DFT results

Ce-substituted β-Ga₂O₃ (C2/m, Ce on Ga sites, Ce/(Ce+Ga) = 4.17 at.%, 1.6×10²¹ cm⁻³), periodically repeated neutral dopants, site with 6 O neighbors and point symmetry m, r2SCAN lattice constants of the pristine host, no SOC; HSE06 on r²SCAN geometries (remark: not checked against measurements); calculated mean energy of the majority-spin Ce f level in the gap (above the valence band edge) 3.74 eV; calculated bottom of the majority-spin Ce f level in the gap (above the valence band edge) 3.73 eV; calculated top of the majority-spin Ce f level in the gap (above the valence band edge) 3.74 eV; filling of the majority-spin Ce f level in the gap 100 %; share on Ce of the majority-spin Ce f level in the gap 99 %